First-principles data

At the PBE0-D3(BJ)//ωB97X-D3(BJ) level, the gas-phase dissociative ionization e⁻ + SnH3(NHtBu) → SnH3⁺ + NHtBu + 2 e⁻ (remark: not checked against measurements) shows a thermochemical threshold energy at 0 K of 10.38 eV.
According to ωB97M-V//ωB97X-D3(BJ), the gas-phase electron–InH₂I collision process yielding the InH₂⁺ fragment ion, a neutral I atom and 2 free electrons (remark: not checked against measurements) has a thermochemical threshold energy at 0 K of 9.66 eV.
At the PBE0-D3(BJ)//ωB97X-D3(BJ) level, the gas-phase dissociative electron attachment e⁻ + Ga(OMe) → Ga⁻ + OCH3 (remark: not checked against measurements; an atom's spin-orbit lowering may be too small) shows a thermochemical threshold energy at 0 K of 3.56 eV.
At the ωB97M-V//ωB97X-D3(BJ) level, the gas-phase dissociative electron attachment e⁻ + Ru(EtCp)Me(CO) → Ru(EtCp)(CO)⁻ + CH3 (remark: not checked against measurements) shows a thermochemical threshold energy at 0 K of 1.46 eV.
At the CCSD(T)//ωB97X-D3(BJ) level, dissociative ionization of gaseous In(SiH₃) by electron impact yielding In⁺ + SiH₃ + 2 e⁻ (remark: not checked against measurements) shows a thermochemical threshold energy at 0 K of 7.77 eV.
At the B2GP-PLYP-D3(BJ)//ωB97X-D3(BJ) level, the gas-phase dissociative electron attachment e⁻ + Si(vinyl)Cl → Si(vinyl) + Cl⁻ (remark: not checked against measurements) shows a thermochemical threshold energy at 0 K of 1.00 eV.
At the B2GP-PLYP-D3(BJ)//ωB97X-D3(BJ) level, the gas-phase dissociative electron attachment e⁻ + PtI3 → PtI2 + I⁻ (remark: not checked against measurements) shows a thermochemical threshold energy at 0 K of -1.26 eV.
According to B2GP-PLYP-D3(BJ)//ωB97X-D3(BJ), the gas-phase dissociative electron attachment e⁻ + Zn(NMe2) → Zn + NMe2⁻ (remark: not checked against measurements) has a thermochemical threshold energy at 0 K of -0.03 eV.
At the B2GP-PLYP-D3(BJ)//ωB97X-D3(BJ) level, the gas-phase dissociative electron attachment e⁻ + ReO3Br → ReO3⁻ + Br (remark: not checked against measurements) shows a thermochemical threshold energy at 0 K of 0.45 eV.
At the r2SCAN-D4//ωB97X-D3(BJ) level, the gas-phase ion-pair formation e⁻ + MoCp(allyl)(CO)2 → Mo(allyl)(CO)2⁺ + Cp⁻ + e⁻ (remark: not checked against measurements) shows a thermochemical threshold energy at 0 K of 9.72 eV.
According to r2SCAN-D4//ωB97X-D3(BJ), the dissociative (e,2e) reaction of gas-phase RhF₂Cl leading to neutral RhFCl and the F⁺ ion (remark: not checked against measurements) has a thermochemical threshold energy at 0 K of 20.94 eV.
According to r2SCAN-D4//ωB97X-D3(BJ), the gas-phase dissociative ionization e⁻ + BCl2(Me-amd) → BCl2⁺ + Me-amd + 2 e⁻ (Me-amd: N,N'-dimethylacetamidinato) (remark: not checked against measurements) has a thermochemical threshold energy at 0 K of 12.41 eV.
According to B2GP-PLYP-D3(BJ)//ωB97X-D3(BJ), the gas-phase dissociative ionization e⁻ + Zn(CH2Ph)Cl → ZnCl + CH2Ph⁺ + 2 e⁻ (remark: not checked against measurements) has a thermochemical threshold energy at 0 K of 9.75 eV.
At the ωB97M-V//ωB97X-D3(BJ) level, the gas-phase dissociative electron attachment e⁻ + GaMe3(PMe3) → GaMe2(PMe3) + CH3⁻ (remark: not checked against measurements) shows a thermochemical threshold energy at 0 K of 3.22 eV.
At the r2SCAN-D4//ωB97X-D3(BJ) level, the gas-phase ion-pair formation e⁻ + GeHMe2Cl → GeHMe2⁺ + Cl⁻ + e⁻ (remark: not checked against measurements) shows a thermochemical threshold energy at 0 K of 7.60 eV.
According to PBE0-D3(BJ)//ωB97X-D3(BJ), the gas-phase dissociative electron attachment e⁻ + Si(NH2)(NMe2)3 → Si(NH2)(NMe2)2⁻ + NMe2 (remark: not checked against measurements) has a thermochemical threshold energy at 0 K of 3.17 eV.
At the PBE0-D3(BJ)//ωB97X-D3(BJ) level, the gas-phase dissociative ionization e⁻ + WF5(NHtBu) → WF4(NHtBu) + F⁺ + 2 e⁻ (remark: not checked against measurements) shows a thermochemical threshold energy at 0 K of 21.72 eV.
At the r2SCAN-D4//ωB97X-D3(BJ) level, the gas-phase dissociative electron attachment e⁻ + H2O2 → OH⁻ + OH (parent molecule: hydrogen peroxide) (remark: not checked against measurements) shows a thermochemical threshold energy at 0 K of 0.32 eV.
At the CCSD(T)//ωB97X-D3(BJ) level, the gas-phase dissociative electron attachment e⁻ + InMe2F → InMeF⁻ + CH3 (remark: not checked against measurements) shows a thermochemical threshold energy at 0 K of 0.71 eV.
At the ωB97M-V//ωB97X-D3(BJ) level, the gas-phase dissociative ionization e⁻ + InF3(thf) → InF3⁺ + THF + 2 e⁻ (thf: tetrahydrofuran) (remark: not checked against measurements) shows a thermochemical threshold energy at 0 K of 14.28 eV.
According to ωB97M-V//ωB97X-D3(BJ), CClBrI⁻ formation by electron attachment to gas-phase CClBrI₂ with loss of a neutral iodine atom (remark: not checked against measurements) has a thermochemical threshold energy at 0 K of -0.67 eV.
According to r2SCAN-D4//ωB97X-D3(BJ), the gas-phase dissociative ionization e⁻ + PH(iPr) → P(iPr)⁺ (rearranged) + H + 2 e⁻ (remark: not checked against measurements) has a thermochemical threshold energy at 0 K of 11.09 eV.
According to PBE0-D3(BJ)//ωB97X-D3(BJ), the gas-phase dissociative electron attachment e⁻ + FeCpH(CO) → FeH(CO)⁻ + Cp (remark: not checked against measurements) has a thermochemical threshold energy at 0 K of 2.17 eV.
According to r2SCAN-D4//ωB97X-D3(BJ), the gas-phase dissociative electron attachment e⁻ + MoO2(NMe2) → MoO2⁻ + NMe2 (remark: not checked against measurements) has a thermochemical threshold energy at 0 K of 1.81 eV.